When ScSe (P-6m2) is calculated with r²SCAN, the interband ε2 (3 eV) is 6.1 and the interband ε2 (5 eV) is 12.
When Y4FeAl (C2/m) is calculated with r²SCAN, the elastic constant (C44) is 14.1 GPa, the elastic constant (C55) is 21.8 GPa, the elastic constant (C66) is 15.7 GPa, the elastic constant (C15) is -2.1 GPa, the elastic constant (C25) is -3.2 GPa and the elastic constant (C35) is 13.7 GPa.